First-principles data

Calculations on MeNH2 adsorbed on bare Rh(111) (molecularly adsorbed at 1.01 per nm²) with r²SCAN+rVV10 yield a total Bader charge summed over the adsorbate atoms, net of nuclear charge of 0.18 e and an adsorption-induced work function change of -1.05 eV. Calculations on NF₃ adsorbate on the clean (0001) surface of ruthenium (molecularly adsorbed at 0.99 per nm²) with rev-vdW-DF2 (remark: at best metastable, as a reacted form is lower in r2SCAN+rVV10) yield a minimum N-Ru distance between adsorbate N and surface Ru of 1.96 Å. Calculations on the conversion of HF + Hf(OH)₃(NHHf(OH)₃) to Hf(OH)₃(NH₂) + HfF(OH)₃ in water (1 mol dm⁻³ in pure water, undissociated forms, no explicit solvent) with ωB97M-V/SMD//B3LYP-D4 (remark: checked against only a few measurements; the continuum hydrates HF too weakly) yield a reaction free energy at 25 °C of -108.8 kJ/mol and a change in electronic energy on reaction of -108.4 kJ/mol. With r²SCAN-D4//ωB97X-D3(BJ), we obtain for the gas-phase dissociative ionization e⁻ + CoFCl → CoF⁺ + Cl + 2 e⁻ (remark: not checked against measurements) an Eth (thermochemical, 0 K) of 13.12 eV.